Computed values

With hybrid DFT (HSE06), we obtain for O-deficient site (V_O) with 2 H added, close to the a-HfO2/a-SiO2 interface (5.5 Å into the amorphous HfO2 from interface 1) (remark: one site in one model; a metastable level; this method missed its lab check) a thermodynamic charge-state transition energy (+2/+1) measured from the valence band top of amorphous HfO2 of 4.90 eV and a thermodynamic charge-state transition energy (+1/0) measured from the valence band top of amorphous HfO2 of 2.47 eV.
With HISS, we obtain for oxygen vacancy (V_O) close to the interface between amorphous HfO2 and amorphous Al2O3 (5.0 Å into the amorphous Al2O3 from interface 1) (remark: one site in one model; a metastable level in HSE06; includes a wider rearrangement of the stack; an unsure charge correction; the same calculation in HSE06 missed its lab check) a thermodynamic charge-state transition energy (+1/0) measured from the valence band top of amorphous HfO2 of 3.99 eV.